DFT results

Au(NO3)(H2O)3²⁺ (aq), square planar, singlet, ligand bound by 1 O; ligand, in any protonation state: nitrate by ωB97M-V/SMD//B3LYP-D4 with no outer waters => Au–O(ligand) WBI 0.51, minimum gold–water Wiberg bond index 0.35, largest Au–water Wiberg bond order 0.39